First-principles data

With r²SCAN+rVV10 on r²SCAN geometries, we obtain for one impact of a neutral 6.8 eV Xe atom on bare Pt(111) (incident at 30° from the normal, on a line that passes 1.24 Å from Pt at the top and 1.32 Å from Pt at the top, slab at 0 K, at the moment of the greatest force on the projectile) (remark: not checked against measurements; one trajectory, not a mean) a potential energy relative to the slab at rest and the projectile at infinity of 2.92 eV. With RPBE//r²SCAN+rVV10, we obtain for the reaction RuO4 → RuO3* + O* on Mo(110) + (2×1)-O(3-fold hollow) at θ = 1/2 (1.12 nm² cell) (remark: not checked against measurements; other bonds change too) a reaction energy before product desorption, relative to the separated reactants of -4.24 eV. Calculations on the unimolecular decomposition of SiH$_{2}$(NH$_{2}$)(g) to SiH(NH$_{2}$)(g) and H(g) with PBE0-D3(BJ)//ωB97X-D3(BJ) (remark: not checked against measurements) yield a 0 K bond dissociation energy of 2.25 eV. With RPBE on rescaled r²SCAN geometries, we obtain for one O atom captured by the Si monovacancy in RuSi (space group Pm$\bar{3}$m) (O next to 1 Si) (remark: not checked against measurements) a vacancy trapping energy of interstitial oxygen neglecting zero-point energy (positive when trapping is favorable) of 0.99 eV and an energy released when the vacancy captures an interstitial O atom (positive if exothermic, with r²SCAN zero-point correction) of 0.97 eV. With HSE06, we obtain for the F$_{O}$-Al$_{Si}$ associate in quartz (SiO$_{2}$) (space group P3$_{2}$21) (charge +1, spin 1/2, about C1 symmetry, nucleus: F with 1 Si at 1.68 Å and 1 Al at 1.81 Å, part of the defect, 2.77 Å from the atom with the most spin) (remark: HSE06, which gave the structure, may spread the hole too far; in a test radical the isotropic part was over 25% off the all-electron value) a ¹⁹F isotropic hfc constant of -10.5 MHz and a ¹⁹F axial hyperfine parameter (A∥ − a$_{iso}$)/2 of 1.32 MHz. With transition-state theory on rev-vdW-DF2//r²SCAN+rVV10, we obtain for the reaction MoCl5 → MoCl4* + Cl* (dissociative adsorption) on Cu(111) surface, no adsorbates or surface termination groups (0.88 nm² cell) (remark: r2SCAN+rVV10 missed its lab check on barriers) a log10 k$_{ads}$→TS (k in s⁻¹) at 100 °C of 9.6, a log10 k$_{ads}$→TS (k in s⁻¹) at 200 °C of 10.2, a log10 k$_{ads}$→TS (k in s⁻¹) at 300 °C of 10.7 and a log10 k$_{ads}$→TS (k in s⁻¹) at 400 °C of 11.0. With PBE0-D3(BJ)//ωB97X-D3(BJ), we obtain for gaseous Zr(NEtMe)2 (name: bis(ethylmethylamido)zirconium) (remark: a ground state's spin is unsure) an E(triplet) − E(singlet) of -0.01 eV. Calculations on the aqueous conversion of [B(C2H4NO2)(OH)2] (tetrahedral, singlet, ligand bound by 1 amine N and 1 carboxyl O) to [B(C2H5NO2)(OH)3] (tetrahedral, singlet, ligand bound by 1 carboxyl O, protonated at amine N) (balanced by liquid water; ligand, in any protonation state: glycinate) with ωB97M-V/SMD//B3LYP-D4 with no outer waters (remark: not checked against measurements) yield a standard Gibbs free energy change at 25 °C of 24.0 kJ/mol. Calculations on an Al atom (bonded to 2 C and Cl, and to Si of the surface) of intact adsorbed AlMe2Cl on pristine p(2×2)-reconstructed Si(100) with buckled dimers (coverage 0.85 per nm²) with PBEsol ΔSCF on r²SCAN+rVV10 geometries (remark: its lab check passed, but had no case like this; partly dissociated, with a bond stretched by over 18%; its calibration, in a metal, may not carry over; at best metastable, as a reacted form is lower) yield an Al 2p3/2 core-level binding energy (CLBE, from the surface's pre-adsorption vacuum level, aligned to one measured peak) of 77.91 eV. With ωB97M-V//ωB97X-D3(BJ), we obtain for the gas-phase dissociation SiOCl(OH)⁺ → SiOCl⁺ + OH (remark: not checked against measurements) a reaction energy for dissociation at 0 K of 4.03 eV. Calculations on tetragonal (P42/nmc) HfO2 with Mn on 9.38% of the cation sites and compensating vacancies on 4.69% of the O sites (stress-free, one quasi-random Hf29Mn3O61 cell) with r²SCAN (remark: the same calculation in r2SCAN+rVV10 missed its lab check; the polar phase is strongly distorted; the tetragonal cell is distorted, and is tetragonal only on average) yield a total energy difference with respect to the polar Pca2_1 polymorph of -6.4 meV per formula unit. Calculations on the reaction [C2H5O]* + Ru(tmm)(CO)3 → [C2H5O]Ru(tmm)(CO)2* + CO (Ru(tmm)(CO)3 = tricarbonyl(trimethylenemethane)ruthenium) at a full inhibitor layer of ethanol (bound by EtOH + OH* → C2H5O* + H2O; 4.1 per nm²), less one molecule per cell, on amorphous TiO$_{2}$ film surface with an areal OH density of 4.1/nm² (1.46 nm² cell) with HSE06-D3(BJ)//r²SCAN+rVV10 (remark: not checked against measurements; one patch of a glass that a learned potential made) yield a reaction energy before product desorption, relative to the separated reactants of 0.29 eV and an energy of the separated products relative to the separated reactants of 0.51 eV. With HSE06 on r²SCAN geometries, we obtain for an In atom (neighbours O at 2.11, 2.13, 2.15, 2.18 and 2.19 Å; nearest metal In at 3.01 Å; 2.7 Å from the defect) at an O vacancy (charge +1; the missing O was bonded to 3 In; nearest metals In at 1.8 Å, In at 2.3 Å, In at 2.7 Å, In at 3.8 Å and In at 3.9 Å) in a-In–Ga–Zn–O with cation ratio In:Ga:Zn = 4:1:1 (remark: not checked against measurements; a learned potential made the glass; it may ionize in a larger cell; this method's Ga and In couplings were 30 to 70% too small in two measured radicals; the isotropic part lacks core polarization; this form is never the stable one in HSE06) an isotropic ¹¹⁵In HFCC of 190 MHz, a ¹¹⁵In hyperfine coupling tensor principal component (smallest in magnitude) of 183 MHz, a principal hyperfine parameter A$_{ii}$ of ¹¹⁵In (second largest in magnitude) of 183 MHz and a principal value of A(¹¹⁵In) with the largest magnitude of 205 MHz. With HSE06 on r²SCAN geometries, we obtain for an O atom (bonded to 3 In and 1 Zn; 3.98 Å from the defect) at interstitial H (charge +1; as a hydroxyl; nearest metals In at 2.6 Å, In at 2.7 Å, Ga at 3.0 Å, Ga at 3.0 Å and Zn at 3.4 Å) in InGaZnO$_{4}$ with an amorphous structure (remark: such values missed their lab check; a learned potential made the glass) a ¹⁷O quadrupole coupling C_Q (eQV_zz/h) of -2.35 MHz. Calculations on gaseous Ta(NH2)3⁺ (doublet, cation of: triamidotantalum) with ωB97X-D3(BJ) yield a Ta–N distance (center to ligand) of 1.926 angstrom and a ∠N–Ta–N of 120 °. With DD-RSH-CAM, we obtain for a Ni$_{i}$ center in ordered PbZr$_{0.5}$Ti$_{0.5}$O$_{3}$ (space group R3m) (remark: a lower state may be missing; less sure for a partly filled d or f shell; a charge may not be stable; this method missed its lab check) an ε(3+/4+) − E$_{v}$ of 0.43 eV, an E$_{c}$ − ε(3+/4+) of 3.96 eV, an ε(2+/3+) − E$_{v}$ of 0.44 eV and an E$_{c}$ − ε(2+/3+) of 3.94 eV. With HSE06 + one-dimensional multiphonon theory, we obtain for Co on Hf's site in monoclinic HfO2 (space group P21/c) (net spin 4 μB at charge +1 and 5 μB at charge 0, in a metastable form at charge +1) (remark: the same atoms are lower as another defect; may be a broken-symmetry spin state; the host also self-traps holes; from an extrapolated curve; near or past the s-wave limit, so it only shows fast capture; such values missed their lab check badly, and real capture can be far faster) a direct non-radiative multiphonon capture cross-section for holes at 300 K, defect initially in charge state 0 of 2e-15 cm², a direct non-radiative multiphonon capture cross-section for holes at 150 K, defect initially in charge state 0 of 4.1e-16 cm², a direct non-radiative multiphonon capture cross-section for holes at 450 K, defect initially in charge state 0 of 4.4e-15 cm², a C$_{p}$ (300 K, direct multiphonon capture, defect charge q = 0 before capture) of 1.4e-08 cm³/s and an E$_{a}$ of the hole-capture cross-section σ$_{p}$(T) around 300 K (initial charge state q = 0) of 0.06 eV. With ωB97M-V//ωB97X-D3(BJ), we obtain for gas-phase ligand exchange between MoF$_{6}$ and TiCl$_{4}$ to form MoClF$_{5}$ and TiCl$_{3}$F (remark: not checked against measurements) an enthalpy of the singlet transition state for step 2 of 2 relative to the separated reactants at 298 K of 41.8 kJ/mol. Calculations on one Ar atom in amorphous SiO2 with one OH group to six Si (modelled as Si36O75H6) (at one cell's lowest site, centred 3.01 Å from the nearest atom of the undisturbed glass, closest contact Ar to O 3.11 Å) with r²SCAN on r²SCAN+rVV10 geometries (remark: not checked against measurements; the glass is a bond-switching model) yield an E(host + dissolved gas) − E(host) − E(free gas) of -0.03 eV. Calculations on Er on Sn's site in rutile SnO2 (space group P42/mnm) (charge -1) with r²SCAN yield a shortest Er–O distance around Er (×2) of 2.17 angstrom, an Er–O stretching force constant for the 2 nearest O neighbors of 6.3 eV/Å², an Er–O distance (3rd to 6th nearest O atoms) of 2.20 angstrom and a radial force constant per pair for the 3rd to 6th shortest Er–O distances of 5.5 eV/Å². With ωB97M-V//PBE0-D3(BJ), we obtain for the gas-phase reaction HfCl3(OiPr) → HfCl3(OH) + propene (remark: not checked against measurements) an enthalpy of reaction at 298 K of 76.2 kJ/mol, a reaction Gibbs free energy at 298 K and 1 bar of 26 kJ/mol, a reaction Gibbs free energy at 500 K and 1 bar of -11 kJ/mol and a reaction Gibbs free energy at 700 K and 1 bar of -49 kJ/mol. With LAK on r²SCAN geometries, we obtain for InGaZnO4 (R3m) with Nb on 6.25% of the Ga sites (7.7×10²⁰ cm⁻³) (crystal with Ga and Zn in separate layers, periodic array of neutral dopants, at the undoped r2SCAN lattice, site symmetry m, no spin-orbit coupling) (remark: the same calculation in HSE06 missed its lab check; another form is close in energy, and other methods may prefer it) a calculated energy gap change due to doping, between the band edges of host character of 0.067 eV. Calculations on wurtzite ZnO with Sr replacing Zn at the 180° domain wall on (21$\bar{3}$0) (an IDB* with a kink every 2½ cells, whose step moves those kinks, charge 0, one defect per 89 Å² of wall) with PBEsol on r²SCAN+rVV10 geometries (remark: not checked against measurements) yield a domain-wall step barrier through the defect, easier direction of 0.381 eV, an energy barrier for the DW to step through the point defect, hard direction of motion of 0.392 eV, an overall energy barrier for the domain wall to pass the defect, easier direction of 0.663 eV, a highest overall energy barrier for domain-wall motion past the defect in the harder direction of 0.679 eV and a domain-wall propagation barrier in the absence of the defect, at equal wall area of 0.482 eV. With r²SCAN + SOC + Boltzmann transport with a constant relaxation time, we obtain for TaReSi (space group Ima2) (r2SCAN structure, axes c < a < b) (remark: the same calculation in r2SCAN missed its lab check on Hall coefficients for a constant mean free path) an ordinary low-field Hall coefficient R$_{H}$ for B ∥ a at 295 K (negative for electrons) of 11.0 ×10⁻¹⁰ m³/C, an ordinary R$_{H}$ at 295 K (H ∥ b, low-field limit, negative if electron-like) of -15.2 ×10⁻¹⁰ m³/C, a low-field ordinary Hall coeff. (295 K, B ∥ c, n-type negative) of -6.43 ×10⁻¹⁰ m³/C and a low-field ordinary Hall constant at 295 K, averaged over field directions (positive if hole-like) of -3.55 ×10⁻¹⁰ m³/C. With r²SCAN+rVV10, we obtain for the reaction N-H* + HfI4 → N-HfI3* + HI at a full inhibitor layer of acetic acid (bound by AcOH + NH2* → C2H3O2* + NH3; 4.3 per nm²) on amorphous Si3N4 with 4.3 NH2 and 4.3 NH per nm² (1.16 nm² cell) (remark: one patch of a glass that a learned potential made; the slab has a lower form) a Bader net atomic charge of the reacting H at the saddle point of 0.12 e, a Bader net atomic charge of the reacting Hf at the saddle point of 2.40 e and a Bader net atomic charge of the reacting I at the saddle point of -0.19 e. Calculations on an Al$_{Zr}$ center in monoclinic ZrO$_{2}$ (space group P2$_{1}$/c) (charge 0, spin 1/2, about C1 symmetry) with PBEsol on HSE06 geometries (remark: a lower, rearranged state exists) yield a sum of Al atomic spin populations of -0.01 electrons, a sum of O atomic spin populations of 1.04 electrons and a sum of Zr atomic spin populations of -0.03 electrons. Calculations on an O atom (bonded to 1 In and 3 Zn; 2.91 Å from the defect) at an O vacancy holding two H (charge +2; as one H on metal and a hydroxyl; the missing O was bonded to 1 In and 3 Zn; nearest metals Zn at 1.9 Å, Zn at 1.9 Å, In at 2.4 Å, Zn at 2.5 Å and Zn at 3.0 Å) in In-Zn-O in the amorphous phase (In:Zn at. ratio 1:3) with r²SCAN (remark: such values missed their lab check; a learned potential made the glass) yield a ¹⁷O quadrupole coupling C_Q (eQV_zz/h) of -1.33 MHz and a quadrupolar asymmetry of 0.74. Calculations on L10 PtZn with r²SCAN + SOC (remark: not checked against measurements) yield a resistivity–mean free path product for transport along a, constant-λ approximation of 13.3 ×10⁻¹⁶ Ω m², a product of bulk resistivity and electron mean free path for current along c, with constant mean free path of 8.36 ×10⁻¹⁶ Ω m² and a ρλ averaged over directions at constant λ of 11.1 ×10⁻¹⁶ Ω m². Calculations on zb-AlN with 6.25% of the cations replaced by Zn and 2.08% of the N sites left vacant for charge compensation (stress-free, one quasi-random Al45Zn3N47 cell) with HSE06 on r²SCAN+rVV10 geometries (remark: not checked against measurements) yield a valence band edge relative to the wurtzite VBM, with levels aligned at the anions of 0.06 eV and a conduction band edge position relative to the wurtzite conduction band edge, aligned at the anions of -0.35 eV. With ωB97M-V//ωB97X-D3(BJ), we obtain for gaseous GaMe(nBu) (name: butyl(methyl)gallium) (remark: not checked against measurements) a vertical ionization energy of 6.66 eV, a first adiabatic ionization energy of 5.53 eV, a VEA of 0.50 eV, an adiabatic electron affinity (EA_a) of 1.06 eV and a VDE of the anion of 1.33 eV. With r²SCAN, we obtain for yttrium-doped wurtzite AlN (33.3% of cation sites) ((0001) film at 0% biaxial strain, one quasi-random Al32Y16N48 cell) (remark: the same calculation in r2SCAN+rVV10 missed its lab check) a high-frequency dielectric constant perpendicular to the c axis of 5.15 and an ion-clamped dielectric constant parallel to c of 5.22. With LAK on r²SCAN geometries, we obtain for an O atom (bonded to 2 Ga and 1 Zn; 3.57 Å from the defect) at interstitial H (charge -1; as a hydroxyl; nearest metals Ga at 2.3 Å, In at 2.5 Å, Ga at 2.6 Å, In at 2.8 Å and Ga at 2.9 Å) in a-In–Ga–Zn–O with cation ratio In:Ga:Zn = 1:2:1 (remark: such values missed their lab check; a learned potential made the glass; it may ionize in a larger cell; metals trap two of the electrons, and in HSE06 such forms are almost never as stable as charge +1; includes a lasting rearrangement of the glass) a ¹⁷O quadrupole coupling C_Q (eQV_zz/h) of 4.94 MHz.